[PBEsol] single Mo adatom on Ta(110) with 0.25 ML Cr substituted into the top layer (remark: the added element's arrangement is assumed): distance to the closest Cr atom at the energetically most favorable site = 2.14 Å, height h at the preferred adsorption site, above the top atom of the clean surface = 1.50 Å, Bader partial charge at the energetically preferred site = -0.40 e, Hirshfeld spin moment (absolute value) of the adsorbed atom at its global-minimum adsorption site = 0.02 Bohr magnetons